Calculated properties

In4Al3Sb4As3 in No. 160 | DFT (r2SCAN) | crystal density: 4.999 g/cm3 | average nearest-neighbor distance: 2.627 Å | lattice constant a: 4.373 Å | unit-cell parameter c: 75.33 Å | ⟨d⟩ from the In site to its 4 NNs: 2.745 Å
FePt3B2 in No. 42 | PET-OMat-S (machine-learned potential) | heat of formation: -0.01 eV/atom
MnFe2Pt in No. 139 | DFT (PBEsol) (remark: not the ground state) | crystal density: 11.75 g/cm3 | average nearest-neighbor distance: 2.535 Å | lattice constant a: 3.585 Å | unit-cell parameter c: 7.952 Å | ⟨d⟩ from the Pt site to its 12 NNs: 2.630 Å
AuIrSe2 in No. 166 | PET-OMat-S (machine-learned potential) | elastic stiffness coefficient c44: 14.41 GPa | isotropic Poisson ratio (VRH): 0.360 | polycrystalline longitudinal sound velocity: 3.629 km/s | transverse sound velocity v_t of the polycrystalline aggregate: 1.695 km/s | θ_D from elastic constants: 199.8 K